Computed values

| formula | space group | theory | result |
|---|---|---|---|
| GaRhRuTi | F$\bar{4}$3m, No. 216 | DFT-r2SCAN | dν/dP of the highest-wavenumber mode 2.2 cm-1/GPa; Grueneisen coefficient of the highest-lying vibrational mode 2.10; minimum phonon Gruneisen parameter with a low-frequency cutoff of 50 cm-1 1.92; K 229 GPa |
| GaTi$_2$C MAX phase | - | DFT-r2SCAN | dν/dP of the highest-wavenumber mode 4.2 cm-1/GPa; Grueneisen coefficient of the highest-lying vibrational mode 0.99; minimum phonon Gruneisen parameter with a low-frequency cutoff of 50 cm-1 0.94; K 150 GPa |
| cubic dititanium carbide | - | DFT-r2SCAN | dν/dP of the highest-wavenumber mode 4.8 cm-1/GPa; Grueneisen coefficient of the highest-lying vibrational mode 0.98; minimum phonon Gruneisen parameter with a low-frequency cutoff of 50 cm-1 0.62; K 148 GPa |
| BeZnSe$_2$ | I$\bar{4}$2d, No. 122 | DFT-r2SCAN | dν/dP of the highest-wavenumber mode 10.4 cm-1/GPa; Grueneisen coefficient of the highest-lying vibrational mode 1.47; minimum phonon Gruneisen parameter with a low-frequency cutoff of 50 cm-1 -0.5; K 72 GPa |
| niobium tetratelluride | P4/mcc, No. 124 | r²SCAN+rVV10 | dν/dP of the highest-wavenumber mode 2.9 cm-1/GPa; Grueneisen coefficient of the highest-lying vibrational mode 0.55; minimum phonon Gruneisen parameter with a low-frequency cutoff of 50 cm-1 -0.3; K 42 GPa |
| CaLiSb | Pnma, No. 62 | DFT-r2SCAN | dν/dP of the highest-wavenumber mode 14.8 cm-1/GPa; Grueneisen coefficient of the highest-lying vibrational mode 1.51; minimum phonon Gruneisen parameter with a low-frequency cutoff of 50 cm-1 0.7; K 37 GPa |
| TaLi$_7$O$_6$ | R3, No. 146 | DFT-r2SCAN | dν/dP of the highest-wavenumber mode 6.5 cm-1/GPa; Grueneisen coefficient of the highest-lying vibrational mode 0.89; minimum phonon Gruneisen parameter with a low-frequency cutoff of 50 cm-1 0.86; K 103 GPa |
| Zn3Ti2O7 | Cmc21 | DFT-r2SCAN | dν/dP of the highest-wavenumber mode 3.2 cm-1/GPa; Grueneisen coefficient of the highest-lying vibrational mode 0.71; K 169 GPa |